According to transition-state theory on optB88-vdW//r²SCAN+rVV10, the reaction C4H9S* + H2O → BuSH + OH* at a full inhibitor layer of butanethiol (bound by BuSH → C4H9S* + ½ H2; 6.1 per nm²) on Co(0001) (clean surface) (10 Pa gas pressure, 1.47 nm² cell) (remark: r2SCAN+rVV10 missed its lab check on layers' densities and losses; a higher saddle may lie on the way) has a log10 of the reactive uptake coefficient at 250 °C of -19.4.
At the transition-state theory on rev-vdW-DF2//r²SCAN+rVV10 level, the reaction O-H* + HfCl4 → O-HfCl3* + HCl at a full inhibitor layer of trimethoxy(propyl)silane (bound by Si(nPr)(OMe)3 + H* → SiC5H13O2* + CH4O; 2.3 per nm²), less one molecule per cell, on hydroxylated monoclinic ZrO2(-111), with 4.5 bridging OH per nm² (1.33 nm² cell, gas at 10 Pa) (remark: not checked against measurements; no saddle was found; the products lie above the transition state; with estimated vibrations) shows a log10 of the reactive uptake coefficient at 250 °C of 0.0.
According to transition-state theory on optB88-vdW//r²SCAN+rVV10, the reaction Mo(PhEt)2 → C16H19Mo* + H* (by C-H scission; Mo(PhEt)2 = bis(ethylbenzene)molybdenum) at a full inhibitor layer of 3-hexyne (bound by hexyne → C6H9* + ½ H2; 3.4 per nm²) on W(110) (clean surface) (10 Pa gas pressure, 1.48 nm² cell) (remark: not checked against measurements; a structure isn't fully relaxed; with estimated vibrations) has a log10 of the reactive uptake coefficient at 250 °C of -14.8.
According to transition-state theory on optB88-vdW//r²SCAN+rVV10, the reaction O-H* + Hf(NMe2)4 → O-Hf(NMe2)3* + HNMe2 (Hf(NMe2)4 = tetrakis(dimethylamido)hafnium) at a full inhibitor layer of acetic acid (bound by AcOH + OH* → C2H3O2* + H2O; 4.1 per nm²), less one molecule per cell, on model native oxide of Mo: a-MoO₃, 4.1 OH nm⁻² (10 Pa gas pressure, 1.46 nm² cell) (remark: not checked against measurements; a structure isn't fully relaxed; from a constrained structure, not a true saddle; one patch of a glass that a learned potential made; the reference layer relaxed to a lower form; the true top may be higher; with estimated vibrations) has a log10 of the reactive uptake coefficient at 250 °C of 0.0.
At the transition-state theory with Eckart tunneling on ωB97M-V//ωB97X-D3(BJ) level, the gas-phase reaction Mo(MeCp)(CO)(NO) + HOSiH2OSiH2OH → MoH(OSiH2OSiH2OH)(MeCp)(CO)(NO) (second reactant: a molecular model of a pair of neighbouring silanols; surface modeled: silica) (remark: not checked against measurements; a proton relay through the neighboring OH wasn't searched, and can be far lower; overstated, as the saddle lies below the reactants) shows a log10 of the ratio of reaction rate to collision rate at 100 °C in the high-pressure limit of -2.7, a log10 of the ratio of reaction rate to collision rate at 200 °C in the high-pressure limit of -3.8, a log10 of the ratio of reaction rate to collision rate at 300 °C in the high-pressure limit of -4.5 and a log10 of the ratio of reaction rate to collision rate at 400 °C in the high-pressure limit of -5.0.
According to transition-state theory with Eckart tunneling on ωB97M-V//ωB97X-D3(BJ), the gas-phase reaction SiCl3(CH2CH2CH3) + cyclo[OSiH2OSiH2OSiH2OSiH2] → SiCl2(CH2CH2CH3)(OSiH2OSiH2OSiH2OSiH2Cl) (second reactant: a molecular model of a siloxane ring of four Si; surface modeled: silica) (remark: not checked against measurements; part of the path wasn't followed, so the barrier may be higher) has a log10 of the ratio of reaction rate to collision rate at 100 °C in the high-pressure limit of -22.2, a log10 of the ratio of reaction rate to collision rate at 200 °C in the high-pressure limit of -19.0, a log10 of the ratio of reaction rate to collision rate at 300 °C in the high-pressure limit of -17.0 and a log10 of the ratio of reaction rate to collision rate at 400 °C in the high-pressure limit of -15.5.
At the transition-state theory on optB88-vdW//r²SCAN+rVV10 level, the reaction Mo(C6H6)2 → C12H11Mo* + H* (by C-H scission, on the surface's metal atoms) at a full inhibitor layer of butanethiol (bound by BuSH → C4H9S* + ½ H2; 5.6 per nm²), less one molecule per cell, on clean TiN (100) facet (10 Pa gas pressure, 1.78 nm² cell) (remark: not checked against measurements; a structure isn't fully relaxed; no saddle was found; the inhibitors move aside, over an unknown barrier; the products lie above the transition state; the reference layer relaxed to a lower form; with estimated vibrations) shows a log10 of the reactive uptake coefficient at 250 °C of -31.7.
According to transition-state theory with Eckart tunneling on ωB97M-V//ωB97X-D3(BJ), the gas-phase reaction MoO2Br2 + SiH(OSiH3)3 → MoH(O)(OSi(OSiH3)3)Br2 (second reactant: a molecular model of a hydride; surface modeled: silica) (remark: not checked against measurements) has a log10 of the ratio of reaction rate to collision rate at 100 °C in the high-pressure limit of -16.5, a log10 of the ratio of reaction rate to collision rate at 200 °C in the high-pressure limit of -14.5, a log10 of the ratio of reaction rate to collision rate at 300 °C in the high-pressure limit of -13.2 and a log10 of the ratio of reaction rate to collision rate at 400 °C in the high-pressure limit of -12.2.